First-principles data

Crystal, Symmetry, Method, Formation energy [eV per atom]
monoclinic C₇H₁₂O₆, P2₁, r2SCAN+rVV10, -0.56